Simulation summary

Task: estimate the r2SCAN result for the complex formed by a Ga dopant on a Si site and an O interstitial in 4H-silicon carbide (4H polytype, charge 0, Cs symmetry, local vibrational mode: the 2nd highest of 2, mostly of atoms other than the defect's O).
Answer: share of the mode's kinetic energy (on a C 1.36 Å from the defect's O) 0.77, share of the mode's kinetic energy (on a nearby Si, the higher in share of 2 such) 0.10 and share of the mode's kinetic energy (on a nearby Si, the lower in share of 2 such) 0.10